Computed values

* P adatom on a freestanding 2H-MoS2 monolayer: r2SCAN+rVV10 with spin–orbit coupling (remark: the same atoms are lower as another defect; such values missed their lab check) (+/0) CTL above the VBM 0.29 eV, (+/0) CTL below the CBM 1.44 eV, ε(+1/0) − E_vac -5.83 eV, (0/-) CTL above the VBM 1.62 eV, (0/-) CTL below the CBM 0.11 eV, ε(0/-1) − E_vac -4.51 eV
* WO3 (P21/c), interstitial Li: r2SCAN with HSE06 band edges + a hydrogenic model with r2SCAN's band mass (remark: a lower state may be missing; the host's gap is unsure) (+/0) CTL above the VBM 3.09 eV, (+/0) CTL below the CBM 0.01 eV